First-principles data

Within DD-PBE0 on HSE06 geometries, a V<sub>Zr</sub> center in zircon (ZrSiO<sub>4</sub>) (charge -3, spin 1/2, about Cs symmetry, nucleus: Zr with 8 O at 2.13 to 2.28 Å, 4.59 Å from the atom with the most spin) (remark: this charge is never the stable one; the state is in doubt) is found to have a quadrupole coupling eQVzz/h of ⁹¹Zr of -21.3 MHz and a net spin on the atom (in its Voronoi cell) of -0.001 electrons.